- amorphous Ga-Zn oxide (Ga:Zn = 1:5), O atom (bonded to 4 Zn; 3.26 Å from the defect) at an O vacancy holding two H (charge +2; as one H on metal and a hydroxyl; the missing O was bonded to 4 Zn; nearest metals Zn at 1.9 Å, Zn at 2.0 Å, Zn at 2.4 Å, Zn at 2.7 Å and Zn at 3.5 Å): LAK on r²SCAN geometries (remark: such values missed their lab check; a learned potential made the glass) ¹⁷O quadrupole coupling C_Q (eQV_zz/h) -1.95 MHz
- In-Ga-O in the amorphous phase (In:Ga at. ratio 1:2), O atom (bonded to 1 In and 2 Ga at 1.87 to 2.15 Å), quenched sample no. 5, free of defects: r²SCAN (remark: such values missed their lab check; a learned potential made the glass) ¹⁷O quadrupole coupling C_Q (eQV_zz/h) 5.52 MHz, quadrupolar asymmetry parameter ηQ 0.44
- In-Zn-O in the amorphous phase (In:Zn at. ratio 2:1), O atom (bonded to 3 In and 1 Zn; to 2 In and 1 Zn without the defect; 2.68 Å from the defect) at an O vacancy holding two H (charge 0; as two H on metals; the missing O was bonded to 2 In and 2 Zn; nearest metals Zn at 2.1 Å, In at 2.3 Å, In at 2.5 Å, In at 3.0 Å and Zn at 3.3 Å): HSE06 on r²SCAN geometries (remark: such values missed their lab check; a learned potential made the glass; includes a lasting rearrangement of the glass) ¹⁷O quadrupole coupling C_Q (eQV_zz/h) 3.41 MHz
- amorphous In-Ga-Zn oxide (In:Ga:Zn = 3:2:1), O atom (bonded to 4 In at 2.09 to 2.25 Å), defect-free, quenched sample 6: r²SCAN (remark: such values missed their lab check; a learned potential made the glass) ¹⁷O quadrupole coupling C_Q (eQV_zz/h) -1.61 MHz, quadrupolar asymmetry parameter ηQ 0.46
- amorphous multicomponent oxide with In, Ga and Zn cations in a mole ratio of 3:1:1, O atom (bonded to 2 In, 1 Ga and 1 Zn; 3.67 Å from the defect) at an O vacancy with one H 2.9 Å away (charge -1; as H on metal; the missing O was bonded to 2 In, 1 Ga and 1 Zn; the metals nearest to the vacant site are In at 1.4 Å, Ga at 1.7 Å, In at 2.5 Å, Zn at 2.5 Å and In at 3.6 Å): HSE06 on r²SCAN geometries (remark: such values missed their lab check; a learned potential made the glass; metals trap two of the electrons, and in HSE06 such forms are almost never as stable as charge +1) ¹⁷O quadrupole coupling C_Q (eQV_zz/h) 1.64 MHz
- Ga-Zn-O in the amorphous phase (Ga:Zn at. ratio 1:1), O atom (bonded to 2 Ga and 1 Zn; 3.96 Å from the defect) at interstitial H (charge +1; as a hydroxyl; nearest metals Zn at 2.4 Å, Ga at 2.4 Å, Zn at 2.4 Å, Ga at 2.6 Å and Zn at 3.0 Å): LAK on r²SCAN geometries (remark: such values missed their lab check; a learned potential made the glass) ¹⁷O quadrupole coupling C_Q (eQV_zz/h) 4.29 MHz
- Ga-Zn-O in the amorphous phase (Ga:Zn at. ratio 2:1), O atom (bonded to 3 Ga at 1.83 to 2.03 Å), quenched sample no. 4, free of defects: HSE06 on r²SCAN geometries (remark: such values missed their lab check; a learned potential made the glass; the sign means little, as η is near 1) ¹⁷O quadrupole coupling C_Q (eQV_zz/h) 5.22 MHz
- amorphous multicomponent oxide with In, Ga and Zn cations in a mole ratio of 4:1:1, O atom (bonded to 3 In and 1 Zn; to 3 In without the defect; 2.84 Å from the defect) at an O vacancy with one H 4.1 Å away (charge -1; as H on metal; the missing O was bonded to 3 In and 1 Ga; the metals nearest to the vacant site are In at 1.6 Å, In at 1.7 Å, In at 2.5 Å, In at 3.3 Å and In at 3.4 Å): HSE06 on r²SCAN geometries (remark: such values missed their lab check; a learned potential made the glass; it may ionize in a larger cell; metals trap two of the electrons, and in HSE06 such forms are almost never as stable as charge +1) ¹⁷O quadrupole coupling C_Q (eQV_zz/h) -2.14 MHz
- amorphous In-Zn oxide (In:Zn = 1:1), O atom (bonded to 3 In and 1 Zn; 3.97 Å from the defect) at an O vacancy with one H 3.6 Å away (charge -1; as H on metal; the missing O was bonded to 1 In and 3 Zn; the metals nearest to the vacant site are In at 2.0 Å, Zn at 2.1 Å, In at 2.4 Å, In at 2.6 Å and Zn at 3.1 Å): r²SCAN (remark: such values missed their lab check; a learned potential made the glass; it may ionize in a larger cell; metals trap two of the electrons, and in HSE06 such forms are almost never as stable as charge +1) ¹⁷O quadrupole coupling C_Q (eQV_zz/h) -2.22 MHz, quadrupolar asymmetry parameter ηQ 0.75
- In-Zn-O in the amorphous phase (In:Zn at. ratio 5:1), O atom (bonded to 3 In; to 4 In without the defect; 3.20 Å from the defect) at an O vacancy with one H 2.3 Å away (charge -1; as H on metal; the missing O was bonded to 1 In and 2 Zn; the metals nearest to the vacant site are Zn at 1.5 Å, Zn at 1.6 Å, In at 1.8 Å, In at 3.0 Å and In at 3.7 Å): HSE06 on r²SCAN geometries (remark: such values missed their lab check; a learned potential made the glass; it may ionize in a larger cell; metals trap two of the electrons, and in HSE06 such forms are almost never as stable as charge +1) ¹⁷O quadrupole coupling C_Q (eQV_zz/h) 4.74 MHz
- Ga-Zn-O in the amorphous phase (Ga:Zn at. ratio 1:2), O atom (neighbours Ga at 1.82 Å (which has 4 O), Zn at 1.91 Å (5 O), Zn at 1.91 Å (4 O); 3.08 Å from the defect) at an O vacancy holding two H (charge 0; as two H on metals; the missing O was bonded to 1 Ga and 3 Zn; nearest metals Zn at 2.0 Å, Ga at 2.2 Å, Zn at 2.3 Å, Zn at 2.3 Å and Ga at 3.3 Å): LAK on r²SCAN geometries (remark: such values missed their lab check; a learned potential made the glass) ¹⁷O quadrupole coupling C_Q (eQV_zz/h) 3.95 MHz, quadrupolar asymmetry parameter ηQ 0.75
- amorphous Ga-Zn oxide (Ga:Zn = 5:1), O atom (bonded to 3 Ga; 3.21 Å from the defect) at interstitial H (charge +1; as a hydroxyl; nearest metals Ga at 2.3 Å, Zn at 2.3 Å, Ga at 2.7 Å, Ga at 3.0 Å and Ga at 3.6 Å): r²SCAN (remark: such values missed their lab check; a learned potential made the glass) ¹⁷O quadrupole coupling C_Q (eQV_zz/h) 6.48 MHz, quadrupolar asymmetry parameter ηQ 0.17